Calculated properties

Ru(0001), with a full layer of H in fcc hollows, C atom (bonded to 2 H and 2 C; one of 2 alike) of intact adsorbed BuNH2, coverage 0.99 per nm²; r2SCAN ΔSCF on r2SCAN+rVV10 geometries (remark: not checked against measurements); initial-state part of the C 1s shift (relative to C bonded to 2 H and 2 C in gaseous BuNH2, 1.52 and 1.53 Å from its heavy neighbours, after adding the adsorbate-free surface's work function) 1.14 eV
clean TiN(100) surface, C atom (bonded to 3 H and Al) of intact adsorbed AlMe3, adsorbed at an areal density of 0.86/nm²; r2SCAN ΔSCF on r2SCAN+rVV10 geometries (remark: not checked against measurements); initial-state part of the C 1s shift (relative to C bonded to 3 H and Al in gaseous AlMe3, after adding the adsorbate-free surface's work function) -0.33 eV